First-principles data

Q: What does the study of adsorption in HSE06 (starting from r²SCAN's structures) give for the (001) surface of MnFe2S4 (I-4) (slab: large)?
A: The HSE06 adsorption energy of H is -0.42 eV.

Task: estimate the the study of adsorption in HSE06 (starting from r²SCAN+rVV10's structures) result for the Sc3IrS6 (100) surface (Fdd2, #43) (slab: large).
Answer: HSE06 adsorption energy of H 0.04 eV

Q: What does the study of adsorption in HSE06 (starting from r²SCAN+rVV10's structures) give for the Cs5RbPtTe2 (001) surface (Pnma, #62)?
A: The HSE06 adsorption energy of H is -0.16 eV.

Q: What does the study of adsorption in HSE06 (starting from r²SCAN's structures) give for the Zr5Pd5Cu2Au8 (010) surface (P2/c, #13)?
A: The HSE06 adsorption energy of H is -0.42 eV.

Q: What does the study of adsorption in HSE06 (starting from r²SCAN's structures) give for the KCu4S3 (001) surface (P4/mmm, #123)?
A: The HSE06 adsorption energy of H is 0.13 eV, the HSE06 adsorption energy of CH3 is 1.30 eV and the HSE06-calculated ΔE_H* − ΔE_CH3* is -1.17 eV.

Q: What does the study of adsorption in HSE06 (starting from r²SCAN's structures) give for the dimolybdenum nitride (001) surface (I41/amd, #141)?
A: The HSE06 adsorption energy of H is -0.35 eV.

Q: What does the study of adsorption in HSE06 (starting from r²SCAN's structures) give for the (010) surface of Y23Fe8SbO48 (P1) (slab: large) (remark: on one of two sides that nearly tie)?
A: The HSE06 adsorption energy of H is -0.29 eV.

Q: What does the study of adsorption in HSE06 (starting from r²SCAN's structures) give for the Pd4Sb (001) surface (C2/m, #12)?
A: The HSE06 adsorption energy of H is -0.61 eV, the HSE06 adsorption energy of S is -0.39 eV and the HSE06 adsorption energy difference ΔE_H* − ΔE_S* is -0.22 eV.

Q: What does the study of adsorption in HSE06 (starting from r²SCAN's structures) give for the (111) surface of L12 TiAl3 (Pm-3m)?
A: The HSE06 adsorption energy of H is -0.20 eV, the HSE06 adsorption energy of N is -1.12 eV and the HSE06 adsorption energy difference ΔE_H* − ΔE_N* is 0.92 eV.

Q: What does the study of adsorption in HSE06 (starting from r²SCAN's structures) give for the Li11Ti5O16 (1-24) surface (P-1, #2)?
A: The HSE06 adsorption energy of H is -2.80 eV.

Q: What does the study of adsorption in HSE06 (starting from r²SCAN's structures) give for the (010) surface of BeZn2Si3As6 (Fdd2)?
A: The HSE06 adsorption energy of H is -0.28 eV.

Q: What does the study of adsorption in HSE06 (starting from r²SCAN's structures) give for the molybdenum phosphide (10-11) surface (P-6m2, #187)?
A: The HSE06 adsorption energy of H is -0.87 eV, the HSE06 adsorption energy of N is -0.49 eV and the HSE06 adsorption energy difference ΔE_H* − ΔE_N* is -0.38 eV.

Q: What does the study of adsorption in HSE06 (starting from r²SCAN's structures) give for the Zr12BC6N5 (01-11) surface (P-3m1, #164)?
A: The HSE06 adsorption energy of H is -0.67 eV, the HSE06 adsorption energy of N is -0.85 eV and the HSE06 adsorption energy difference ΔE_H* − ΔE_N* is 0.18 eV.

Task: estimate the the study of adsorption in HSE06 (starting from r²SCAN+rVV10's structures) result for the (0001) surface of Ir7N2 (P-3m1).
Answer: HSE06 adsorption energy of H -1.33 eV

Task: estimate the the study of adsorption in HSE06 (starting from r²SCAN+rVV10's structures) result for the (111) surface of CoGa3 (P42/mnm) (remark: on one of two sides that nearly tie).
Answer: HSE06 adsorption energy of H -0.52 eV

Q: What does the study of adsorption in HSE06 (starting from r²SCAN's structures) give for the (31-1) surface of W5ReSi12 (P2/m)?
A: The HSE06 adsorption energy of H is -0.63 eV, the HSE06 adsorption energy of Cl is -1.36 eV and the HSE06 adsorption energy difference ΔE_H* − ΔE_Cl* is 0.73 eV.